Computed values

We ran r2SCAN meta-GGA on Zr3In in Pm-3n and found that its Zr–Zr nearest-neighbor distance is 2.82 Å and its minimum Zr–In interatomic distance is 3.16 Å.